Calculated properties

gas-phase reaction Ir(EtCp)(chd) + H2 → IrH(chd) + EtCpH, chd: 1,3-cyclohexadiene by r2SCAN-D4//PBE0-D3(BJ) (remark: not checked against measurements; the saddle lies below the separated products; oxidative addition wasn't searched) => activation enthalpy at 298 K (one step, from separated reactants) 132.5 kJ/mol